shorted SrVO3(001)/BaTiO3(001)/SrVO3(001) MFM stack (tetragonal P4mm ferroelectric, SrO electrode termination), 17 cation planes thick, ending in TiO2, cubic perovskite SrVO3 strained to fit the film, abrupt single-domain model, at the interface that the polarization points away from by r²SCAN+rVV10 (remark: not checked against measurements) -> surface density of contacts between the film's Ti and the electrode's Sr 25.4 per nm², shortest distance from a film titanium atom to an electrode strontium atom 3.42 angstrom, mean contact distance d(Ti_film–Sr_electrode) 3.42 angstrom, surface density of contacts between the film's Ba and the electrode's Sr 6.4 per nm², shortest distance from a film barium atom to an electrode strontium atom 3.92 angstrom, mean contact distance d(Ba_film–Sr_electrode) 3.92 angstrom
a shorted capacitor of tetragonal (P4mm) BaTiO3 (001) between SrO-ended SrRuO3(001) electrodes, 17 cation planes thick, ending in TiO2, at -3% biaxial strain, cubic perovskite SrRuO3 strained to fit the film, abrupt single-domain model, at the interface that the polarization points away from by r²SCAN+rVV10 (remark: not checked against measurements) -> surface density of contacts between the film's Ti and the electrode's Sr 27.0 per nm², shortest distance from a film titanium atom to an electrode strontium atom 3.36 angstrom, mean contact distance d(Ti_film–Sr_electrode) 3.36 angstrom, surface density of contacts between the film's Ba and the electrode's Sr 6.8 per nm², shortest distance from a film barium atom to an electrode strontium atom 4.02 angstrom, mean contact distance d(Ba_film–Sr_electrode) 4.02 angstrom